Computed values

Task: estimate the r2SCAN+rVV10 result for orthorhombic ZrSnSeS3 in Pmn2_1.
Answer: isochoric specific heat at 298 K 0.359 J/(g K)

Q: What does r2SCAN and HSE06 give for monoclinic Ag2P2O7 in C2/c?
A: The highest polar longitudinal frequency is 1208 cm-1.

Q: What does r2SCAN+rVV10 give for monoclinic PtSnS4 in P2/m?
A: The rms displacement along one axis at 298 K (Pt) is 0.074 Å, the rms displacement along one axis at 298 K (Sn) is 0.092 Å and the rms displacement along one axis at 298 K (S) is 0.089 Å.

Task: estimate the r2SCAN result for trigonal Cu2GaAlO4 in P-3m1.
Answer: rms displacement at 298 K (O, c) 0.060 Å and rms displacement at 298 K (O, perpendicular to c) 0.067 Å

Task: estimate the r2SCAN+U result for tetragonal Sr4MnF10 in I4/m.
Answer: energy of formation -4.0 eV/atom

Q: What does r2SCAN+U give for trigonal nickel niobate (NiNb2O6) in P321 (absolute temperature 300 K)?
A: The lattice thermal conductivity within one 100 nm grain (a) is 2.7 W/(m K), the lattice thermal conductivity within one 100 nm grain (b) is 2.7 W/(m K) and the lattice thermal conductivity within one 100 nm grain (c) is 3.8 W/(m K).

Task: estimate the r2SCAN result for tetragonal CaLaON in P4/mmm (remark: without LO-TO splitting).
Answer: top optical phonon 354 cm-1

Q: What does r2SCAN give for cubic PtGeTe in P2_13 (absolute temperature 600 K)?
A: The frequency below which heat is carried in 100 nm grains (50%) is 63 cm-1 and the frequency below which heat is carried in 100 nm grains (90%) is 113 cm-1.

Task: estimate the r2SCAN and r2SCAN+rVV10 result for trigonal zinc tetracyanoborate (ZnB2C8N8) in P-3m1.
Answer: highest polar longitudinal frequency 2344 cm-1

Q: What does r2SCAN+U give for rhombohedral VSiF6 in R-3?
A: The highest mode slope is 6.2 cm-1/GPa, the highest mode Gruneisen parameter is 0.27, the least Gruneisen parameter of modes from 50 cm-1 is 0.02 and the bulk modulus is 30 GPa.

Q: What does r2SCAN give for hexagonal SrZnOTe in P6_3mc (absolute temperature 300 K)?
A: The cubic forces at classical thermal displacements percent of harmonic is 23, the four phonon percent of heat carrying phonons scattering is 11 and the tunnelling percent of conductivity is 1.

Q: What does r2SCAN give for rhombohedral aluminum carbide (absolute temperature 300 K)?
A: The cubic forces at classical thermal displacements percent of harmonic is 13, the four phonon percent of heat carrying phonons scattering is 4 and the tunnelling percent of conductivity is 1.

In experiments on Mo3Si (Pm-3n), the resistivity is 21.6 μΩ cm (293 K).
Q: What does r2SCAN give for A15 trimolybdenum silicide?
A: The phonon-limited resistivity at 300 K is 13 μΩ cm.

Q: What does r2SCAN give for orthorhombic gold(III) oxide (Au2O3) in Fdd2?
A: The rms displacement at 298 K (Au, a) is 0.061 Å, the rms displacement at 298 K (Au, b) is 0.059 Å, the rms displacement at 298 K (Au, c) is 0.076 Å, the rms displacement at 298 K (O, a) is 0.076 Å, the rms displacement at 298 K (O, b) is 0.079 Å and the rms displacement at 298 K (O, c) is 0.088 Å.

Task: estimate the r2SCAN result for triclinic MgSe2O7 in P-1.
Answer: static permittivity 5

Task: estimate the r2SCAN result for orthorhombic Zr2O(AsO4)2 in Cmce (absolute temperature 600 K).
Answer: frequency below which heat is carried (50%) 84 cm-1 and frequency below which heat is carried (90%) 394 cm-1

Task: estimate the r2SCAN result for Ca3Ga3NbSi2O14 in P321 (remark: signs depend on the cell's orientation).
Answer: piezoelectric stress coefficient (e11) -0.21 C/m² and piezoelectric stress coefficient (e14) 1.10 C/m²

Task: estimate the r2SCAN result for laurionite-type barium hydroxychloride.
Answer: vibrational free energy (50 K) 100 meV/atom, vibrational free energy (100 K) 96 meV/atom, vibrational free energy (200 K) 79 meV/atom, vibrational free energy (298 K) 54 meV/atom, vibrational free energy (600 K) -59 meV/atom and vibrational free energy (1000 K) -262 meV/atom

Task: estimate the r2SCAN+U+rVV10 result for tetragonal Rb3Mn2Br2Cl5 in I4/mmm.
Answer: rms displacement at 298 K (Cl, c) 0.156 Å and rms displacement at 298 K (Cl, perpendicular to c) 0.142 Å

Q: What does r2SCAN give for Gd6WO12 in R-3?
A: The highest mode slope is 4.5 cm-1/GPa, the highest mode Gruneisen parameter is 0.87, the least Gruneisen parameter of modes from 50 cm-1 is 0.72 and the bulk modulus is 150 GPa.

Task: estimate the r2SCAN + SOC result for p-type transport in monoclinic Ca4SnSe5 in C2/m.
Answer: highest power factor over relaxation time (300 K) 7.9 ×10¹⁰ W/(m K² s), highest power factor over relaxation time (600 K) 15 ×10¹⁰ W/(m K² s) and highest power factor over relaxation time (900 K) 17 ×10¹⁰ W/(m K² s)

Task: estimate the r2SCAN + SOC result for n-type conduction in L11 silver antimony telluride (remark: The undoped crystal's own electrons and holes change the coefficient by 10 μV/K or more up to 10²⁰ per cm³ at 300 K, up to 10²¹ at 600 K and up to 10²¹ at 900 K, and the second set's often at heavier doping and lower temperature too. Those values, of which some even have their sign reversed, hang on the overlap, and on giving electrons and holes the same relaxation time. r2SCAN can close a real gap. HSE06 gives these bands no gap).
Answer: Seebeck coefficient at 300 K (doping 1e+18 per cm³) 21 μV/K, Seebeck coefficient at 300 K (doping 1e+19 per cm³) 21 μV/K, Seebeck coefficient at 300 K (doping 1e+20 per cm³) 19 μV/K and Seebeck coefficient at 300 K (doping 1e+21 per cm³) -20 μV/K

Task: estimate the r2SCAN + SOC result for n-type conduction in monoclinic SnGe2O6 in C2/c.
Answer: Seebeck coefficient at 300 K (doping 1e+18 per cm³) -357 μV/K, Seebeck coefficient at 300 K (doping 1e+19 per cm³) -172 μV/K and Seebeck coefficient at 300 K (doping 1e+20 per cm³) -49 μV/K

Q: What does r2SCAN give for rhombohedral CsSn2(AsO4)3 in R-3c (remark: has imaginary modes)?
A: The most imaginary phonon frequency is -74 cm-1 and the highest phonon frequency is 1007 cm-1.

Task: estimate the HSE06 result for trigonal Li3SmBi2 in P-3m1.
Answer: undoped conductivity over relaxation time (300 K) 2.6 ×10¹⁸ per Ω m s, undoped conductivity over relaxation time (600 K) 5.8 ×10¹⁸ per Ω m s and undoped conductivity over relaxation time (900 K) 9.8 ×10¹⁸ per Ω m s

Task: estimate the r2SCAN result for SmVO4 in I41/amd (at 600 K).
Answer: frequency below which heat is carried (50%) 63 cm-1 and frequency below which heat is carried (90%) 180 cm-1

Task: estimate the r2SCAN result for silicon clathrate VIII (remark: signs depend on the cell's orientation).
Answer: ions' part of the Pockels coefficient (r41) 0.01 pm/V

Q: What does r2SCAN+U and HSE06 give for hexagonal ferric selenite (Fe2(SeO3)3) in P6_3/m?
A: The static permittivity is 10.

Task: estimate the PBEsol + SOC result for hexagonal TaRu3 in P-6m2.
Answer: phonon energy below which half of the resistivity at 77 K lies 16 meV

Task: estimate the r2SCAN result for α-sodium aluminate in R-3m (absolute temperature 300 K).
Answer: lattice thermal conductivity (a) 28 W/(m K), lattice thermal conductivity (b) 28 W/(m K) and lattice thermal conductivity (c) 13 W/(m K)

Measurements on As2S3 (amorphous) find a thermal conductivity of 0.167 W/(m K) (313 K). Measurements on As2S3 (amorphous, glass) find a thermal conductivity of 0.17 W/(m K).
Task: estimate the r2SCAN+rVV10 result for orpiment (arsenic trisulfide) in P2_1/c (absolute temperature 300 K).
Answer: lattice thermal conductivity (a) 3.0 W/(m K), lattice thermal conductivity (b) 0.96 W/(m K) and lattice thermal conductivity (c) 6.0 W/(m K)

Task: estimate the r2SCAN + SOC result for p-type transport in tetragonal AgCd2GaS4 in I-42m.
Answer: Seebeck coefficient at 300 K (doping 1e+18 per cm³) 604 μV/K, Seebeck coefficient at 300 K (doping 1e+19 per cm³) 409 μV/K, Seebeck coefficient at 300 K (doping 1e+20 per cm³) 237 μV/K and Seebeck coefficient at 300 K (doping 1e+21 per cm³) 114 μV/K